Formula  Symmetry  System  Theory  Result
C13H12O5  P21  -  r2SCAN+rVV10 shifted to the HSE06 gap  refractive index at 589 nm (along b) 1.72; refractive index at 589 nm (perpendicular to the bc plane) 1.75; refractive index at 589 nm (along c) 1.77
AlRb3Cl6  P21/c  -  r2SCAN+rVV10  electron mass (along b) 0.43 m_e; electron mass (at 25° from [101]) 0.44 m_e; electron mass (at 11° from [10−1]) 0.47 m_e
Sn2UCuS5  Cmc21  119Sn Mössbauer spectroscopy  r2SCAN+rVV10  mean isomer shift against CaSnO3 or SnO2 3.53 mm/s
AuLaS  R-3m  -  r2SCAN+rVV10  mean Bader charge (La) 1.87 e; mean Bader charge (Au) -0.66 e; mean Bader charge (S) -1.21 e
Hf3B2Bi  P63/mmc  -  r2SCAN  plasma frequency 3.85 eV; rms Fermi velocity 6.36 ×10⁵ m/s; resistivity times mean free path 24.5 ×10⁻¹⁶ Ω m²; lowest plasma frequency 2.62 eV; highest plasma frequency 4.34 eV; resistivity times mean free path along best axis 21.9 ×10⁻¹⁶ Ω m²
C8H12N2NiO4S2  P21  -  r2SCAN+rVV10  electrons per atom (filled shells, C 2p) 2.6; band centre from the valence band top (filled shells, C 2p) -6.36 eV; electrons per atom (filled shells, O 2p) 4.7; band centre from the valence band top (filled shells, O 2p) -4.25 eV; electrons per atom (filled shells, S 3p) 4.0; band centre from the valence band top (filled shells, S 3p) -2.89 eV
C18H16F4N2  P-1  -  r2SCAN+SOC  valence spin splitting 0.00 meV; valence spin splitting coefficient α 0.00 eV Å; conduction spin splitting 0.00 meV; conduction spin splitting coefficient α 0.00 eV Å
V4Ti2C3P3  C2/c  -  r2SCAN  field gradient Vzz (Ti) -1.38 ×10²¹ V/m²; field gradient's asymmetry (Ti) 0.53; quadrupole coupling size (Ti) 8.23 MHz; highest NQR line (Ti) 1.71 MHz